Sn on Ga's site with added H near the interface of amorphous HfO2 on amorphous InGa3Zn2O8, 1.4 Å into the amorphous InGa3Zn2O8 from interface 1 by TASK (remark: one site in one model; shallow levels aren't counted; the passivant doesn't stay bonded at the defect; includes a wider rearrangement of the stack) -> equilibrium charge state over the entire bandgap of amorphous InGa3Zn2O8 2 e
oxygen vacancy near the a-Al2O3/a-InGa3Zn2O8 interface, 4.2 Å from interface 1 in a-Al2O3, coordinated by 4 Al by HISS (remark: one site in one model; shallow levels aren't counted; a lower structure may be missing) -> equilibrium charge state over the entire bandgap of amorphous InGa3Zn2O8 2 e